Calculated properties

Task: estimate the RPBE result for Ni at the Σ9 (114)[1-10] symmetric tilt grain boundary in bcc W (1.17 solute atoms per nm²) (remark: the same calculation in r2SCAN missed its lab check).
Answer: solute segregation energy from its most stable site in bulk W to the most favourable segregation site (negative for exothermic segregation) -1.44 eV